## dried amorphous SiO2, with strained, exposed Si and 1.4 free OH per nm², O atom (bonded to C, and to Si of the surface) of intact adsorbed HCOOH, coverage 0.69 per nm²
PBEsol ΔSCF on r2SCAN+rVV10 geometries results
remark: not checked against measurements; one small patch, and a learned potential made the glass; the surface is metastable, as it has a lower form; at best metastable, as a reacted form is lower; less sure, as electrons probably drifted into a level that the hole pulls down
O 1s core-electron binding energy shift (ΔCEBE) relative to O bound to C in an isolated HCOOH molecule: 1.95 eV

## gallium nitride, interstitial N, spin-polarized, total moment 1 μB at charge state 0 and 0 μB at charge state -1
r2SCAN results
remark: such values missed their lab check
emission linewidth at 0 K for hole capture by the -1 charge state: 0.45 eV

## W5Si3 [I4/mcm], off-center Cl on W's site, the 4b W site
PBEsol results
remark: not checked against measurements
ΔEf relative to the most stable Cl site (W-rich limit set by E_f = 0 for a native defect): 0.35 eV
ΔEf relative to the most stable Cl site (Si-rich limit set by E_f = 0 for a native defect): 0.08 eV
formation energy above that of the most favorable Cl site, for chemical potentials at the middle of their allowed range: 0.08 eV

## O-terminated TiN(111) with 1 ML O on the sites of the next N layer and H on 1/3 of the O atoms, reaction O-H* + MoO2Br2 → O-MoO2Br* + HBr, supercell area 0.93 nm², p_gas = 10 Pa
transition-state theory on optB88-vdW//r2SCAN+rVV10 results
remark: r2SCAN+rVV10 missed its lab check on sticking probabilities; crowded by its periodic images; the adsorbed molecule is an ion; the path was followed in a higher electronic state
Arrhenius parameter Ea for the rate constant from the adsorbed state at 250 °C: 0.84 eV
log10 of the rate constant from the adsorbed state in s⁻¹ at 250 °C: 4.4

## bare (0001) surface of α-Al2O3, surface O atom (bonded to 3 Al, and to Ga of the adsorbate; 0.1 Å above the adsorbate-free surface's top heavy atom; one of 2 alike) beside reacted GaEt3 (split into C4H10Ga (on Al and O) and C2H5 (on Al)), coverage = 0.73/nm2
r2SCAN+rVV10 results
remark: other products may be lower
smallest bond length d(O–Al): 1.87 angstrom
distance from O to its farthest bonded Al neighbor: 2.17 angstrom
oxygen–gallium bond distance to the adsorbate: 1.91 angstrom

## OH-terminated amorphous TiO2 (4.1 OH nm⁻²), MoOF4 adsorbed, supercell area 1.46 nm², p_gas = 10 Pa
transition-state theory on ωB97M-V//r2SCAN+rVV10 results
remark: not checked against measurements; one patch of a glass that a learned potential made
common logarithm of the fraction of sites occupied by the intact molecule at equilibrium at 250 °C, disregarding reactions: -1.2

## Al9Sr5 [R-3m, rhombohedral], r2SCAN-relaxed structure
r2SCAN results
resistivity–mean free path product for transport along a, constant-λ approximation: 18.9 ×10⁻¹⁶ Ω m²
c-axis ρ₀λ figure of merit in the constant-mean-free-path approximation: 87.5 ×10⁻¹⁶ Ω m²
ρ0λ from the directionally averaged conductivity in the constant-mean-free-path approximation: 25.6 ×10⁻¹⁶ Ω m²

## non-crystalline Ga-Zn oxide of metal composition Ga:Zn = 1:5, O atom (bonded to 1 Ga and 2 Zn; 3.72 Å from the defect) at interstitial H (charge -1; as H on metal; nearest metals Zn at 1.7 Å, Zn at 1.8 Å, Zn at 2.6 Å, Zn at 3.3 Å and Zn at 3.3 Å)
LAK on r2SCAN geometries results
remark: such values missed their lab check; a learned potential made the glass; usually not the lowest form at this charge
oxygen-17 quadrupolar coupling C_Q: 3.76 MHz

## gas-phase dissociation GeH2(tBu) → GeH2 + tBu
r2SCAN-D4//ωB97X-D3(BJ) results
remark: not checked against measurements
bond dissociation energy (BDE) at 0 K: 1.77 eV

## gaseous BCl2(OtBu), name: (tert-butoxy)dichloroborane
ωB97M-V//ωB97X-D3(BJ) results
remark: the ion is at best metastable
B 2p character of the excess-electron orbital in the relaxed anion: 36 %
B 2s character of the excess-electron orbital in the relaxed anion: 20 %
Cl 3p character of the excess-electron orbital in the relaxed anion: 18 %
O 2p character of the excess-electron orbital in the relaxed anion: 7 %
portion of the geometry-optimised anion's extra-electron orbital falling outside the shells occupied in the free atoms: 16 %
root-mean-square (RMS) radius of the orbital occupied by the extra electron in the geometry-optimized anion: 1.9 angstrom

## amorphous In-Ga-Zn oxide (In:Ga:Zn = 3:2:1), O atom (bonded to 2 Ga; 3.78 Å from the defect) at an O vacancy (charge 0; the missing O was bonded to 2 In, 1 Ga and 1 Zn; nearest metals Zn at 1.7 Å, Ga at 1.7 Å, In at 2.6 Å, In at 3.0 Å and In at 3.7 Å)
r2SCAN results
remark: not checked against measurements; a learned potential made the glass; with the core hole its sign may differ
initial-state ΔBE(O 1s) vs. the O mean in the defect-free film: 0.11 eV
initial-state oxygen 1s core-electron binding energy minus that of the same atom without the defect: 0.12 eV

## CoAl thermal ALD (Co(Me-amd)2/purge/Al(CH3)2Cl/purge/H2/purge) on CoAl(110) with mixed Al/Co termination, doses: 10 Pa for 2 s then 100 Pa for 10 s then 100 Pa for 10 s, with 5 s purges, Me-amd: N,N'-dimethylacetamidinate
a mean-field microkinetic model on rev-vdW-DF2 (worse than guessing on published processes) results
remark: this model missed its lab check; the model has no sink for the precursor's carbon, so any that stays limits growth; the precursor may go on decomposing, so the real window may end far lower; the film may be impure
lowest deposition temperature within the ALD window, scanned from 50 to 400 °C: 325 °C

## Nb at the Σ11 (332) symmetric tilt grain boundary about [1-10] in bcc Mo, solute on the most highly compressed Mo site, 0.93 nm² of boundary per solute atom
r2SCAN results
remark: this method missed its lab check
segregation energy from substitutional solution in bulk molybdenum (negative when the solute is bound): 0.10 eV

## bare Cu(111), reaction AlMe2(OiPr) → C5H12AlO* + H* (by C-H scission; AlMe2(OiPr) = isopropoxodimethylaluminium) at a full inhibitor layer of acetic acid (bound by AcOH → C2H3O2* + ½ H2; 6.7 per nm²), less one molecule per cell,, 1.48 nm² cell, gas at 10 Pa
transition-state theory on rev-vdW-DF2//r2SCAN+rVV10 results
remark: not checked against measurements; the inhibitors move aside, over an unknown barrier; with estimated vibrations
log10 of the rate constant from the adsorbed state in s⁻¹ at 250 °C: -1.1

## Cd-doped monoclinic HfO2 (P21/c) with Cd on 3.12% of cation sites and charge-compensating vacancies on 1.56% of O sites, zero pressure, one Hf31CdO63 SQS
r2SCAN+rVV10 results
mean Born dynamical charge of Cd: 2.44 e
mean Born dynamical charge of Hf: 5.12 e
mean Born dynamical charge of O: -2.56 e

## the second intermediate in the aqueous cleavage of the Si-O bond of Si(NHSiH3)2(OH)-OSiH3 (a cluster model of silicon oxynitride) by acid hydrolysis with H3O⁺, 3 further explicit waters, etchant at 1 mol/L, associative path; at this point: adduct
ωB97M-V/SMD//B3LYP-D4 results
Si–O(leaving group) Wiberg bond index: 0.67
intrinsic atomic orbital (IAO) charge on the Si center: 1.83 e
intrinsic atomic orbital (IAO) charge of the departing oxygen: -1.02 e

## a-InGaZnO (In:Ga:Zn = 5:1:6), Zn atom (bonded to 4 O; 2.27 Å from the defect) at an O vacancy holding two H (charge +2; as one H on metal and a hydroxyl; the missing O was bonded to 1 In and 3 Zn; nearest metals Zn at 1.8 Å, In at 2.0 Å, Zn at 2.4 Å, Zn at 2.4 Å and In at 3.6 Å)
r2SCAN results
remark: not checked against measurements; a learned potential made the glass; includes a lasting rearrangement of the glass; without the cell's charged background, about 0.2 eV higher per unit of positive charge; with the core hole its sign may differ
initial-state ΔBE(Zn 1s) vs. the Zn mean in the defect-free film: 0.16 eV
initial-state zinc 1s core-electron binding energy minus that of the same atom without the defect: 0.15 eV

## thermal ALD of NiSi on Ni/Si-terminated NiSi(111) from NiCp2, then SiH3CH3, doses: 10 Pa for 2 s then 100 Pa for 10 s, with 5 s purges
a mean-field microkinetic model on r2SCAN+rVV10//rev-vdW-DF2 (worse than guessing on published processes) results
remark: this model missed its lab check; the model has no sink for the precursor's carbon, so any that stays limits growth; no growth of NiSi, with solid C favoured; that may be false, as this functional puts deposition too far uphill
net Ni GPC at 200 °C: 0.00 atoms/nm²
net Si GPC at 200 °C: 0.00 atoms/nm²
net Ni GPC at 400 °C: 0.00 atoms/nm²
net Si GPC at 400 °C: 0.00 atoms/nm²

## clean Co(0001), ordered monolayer of the amine C6H7N (R-NH2 → RNH2*, R = phenyl), 1-molecule cell, 3.17 molecules/nm²
r2SCAN+rVV10 on rev-vdW-DF2 geometries results
remark: not checked against measurements
reaction energy per molecule relative to the uncoated surface and gas-phase molecules (negative = favorable): -1.17 eV
φ (uncoated substrate): 5.10 eV

## the product complex of the gas-phase reaction Hf(CH3O)(MeCp)2(CH3) + Si(NH2)4 → Hf(CH3O)(MeCp)2(NH2) + Si(CH3)(NH2)3, singlet; second reactant: a molecular model of an amino group; surface modeled: silicon nitride
ωB97X-D3(BJ) results
Si–C distance (bond formed in the reaction): 1.87 angstrom
Mayer bond index of the Si-C bond that the reaction creates: 1.14

## zinc selenide, P replacing Zn
r2SCAN results
minimum P–Se interatomic distance in charge state +3: 2.27 angstrom
phosphorus displacement from the lattice site in the +3 charge state: 0.01 angstrom
minimum P–Zn interatomic distance in charge state -1: 2.34 angstrom
phosphorus displacement from the lattice site in the -1 charge state: 0.89 angstrom

## TaNI* + HI* formation from Ta(HI)NI* on the (10-11) plane of ε-TaN with a terminating N layer
rev-vdW-DF2 results
remark: this method puts whole depositions too far uphill
reaction energy E_rxn, non-interacting separate adsorbates: -0.26 eV

## aqueous [Hf(C2H3O2)(OH)(H2O)4]²⁺ ion, pentagonal bipyramidal, singlet, ligand bound by 2 carboxyl O; ligand, in any protonation state: acetate
ωB97M-V/SMD//B3LYP-D4 with no outer waters results
HOMO energy level (E_HOMO): -11.699 eV
E(LUMO) (may correspond to a diffuse state): 0.396 eV
Gibbs energy of solvation in a continuum solvent: -922.5 kJ/mol
total dipole moment (COM origin): 13.21 D

## gaseous Pt(EtCp)2
ωB97M-V//PBE0-D3(BJ) results
ground-state spin multiplicity: 1

## m-hafnia, vacancy on the O sublattice adjacent to Zr replacing Hf, O sublattice position coordinated by 3 Hf atoms, mean separation 2.08 Å, total spin magnetization 0 μB (charge state +2), 1 μB (charge state +1)
HSE06 results
remark: such barriers missed their lab check, and real ones can be far lower
Eb,n (classical, CC diagram, q = +2 before capture): 0.22 eV
Marcus barrier for electron capture in charge state +2: 0.17 eV

## gaseous SiMe3F, name: fluorotrimethylsilane
ωB97X-D3(BJ) results
distance from central Si to ligand C: 1.861 angstrom
Si–F separation: 1.619 angstrom
∠C–Si–C: 112 °
C–Si–F valence angle: 107 °

## aqueous cleavage of the Si-Si bond of Si(SiH3)(CH3)(OH)-SiH3 (a cluster model of silicon with carbon) by water, model with 3 extra explicit waters, reacting directly in pure water without forming an adduct
LC-ωPBE-D3(BJ)/SMD//B3LYP-D4 results
remark: this method missed its lab check
ΔG‡ at 25 °C (maximum rise in G from the reactants or any prior minimum): 119.9 kJ/mol
lg(k/s⁻¹) per bond from Eyring theory in pure H2O at 25 °C: -8.2

## short-circuited Pt(111)/wurtzite Al0.86Sc0.14N(0001)/Pt(111) capacitor, 8 cation layers thick, ordered alloy with minority cations in zigzag chains, fcc Pt strained to match the film, abrupt interfaces, single domain
r2SCAN+rVV10 results
remark: not checked against measurements
out-of-plane polarization at the film center normalized to the bulk value: 101 %

## a-InGaZnO (In:Ga:Zn = 1:1:2), O atom (bonded to 2 Ga and 1 Zn at 1.81 to 2.02 Å), defect-free, melt-quenched sample 2
LAK on r2SCAN geometries results
remark: such values missed their lab check; a learned potential made the glass
oxygen-17 quadrupolar coupling C_Q: 4.84 MHz

## B3-type Al0.75Sc0.25N with In at 12.5% cation-site occupancy, zero pressure, one Al30Sc12In6N48 SQS
LDA results
remark: not checked against measurements
energy difference from the wurtzite phase, E − E_wurtzite: 78.8 meV per formula unit

## barium disilicide [P6/mmm, hexagonal], r2SCAN-relaxed structure
HSE06 + Boltzmann transport with a constant mean free path results
remark: not checked against measurements; the lattice has imaginary phonons at 295 K in one or more functionals
Δρ⊥/ρ0 (orbital, averaged over three axes, Bλ = 100 T·nm): 1.2 %
Δρ⊥/ρ0 (orbital, averaged over three axes, Bλ = 1000 T·nm): 47 %
orbital magnetoresistance with field parallel to current (average of three axes, B times mean free path = 100 T nm): 0.85 %
orbital magnetoresistance with field parallel to current (average of three axes, B times mean free path = 1000 T nm): 29 %

## polar orthorhombic (Pca21) HfO2 with Sc on 12.5% of the cation sites and Ta on 12.5% of the cation sites, zero pressure, one Hf24Sc4Ta4O64 SQS
PBEsol results
remark: not checked against measurements
orientationally averaged ε∞: 5.28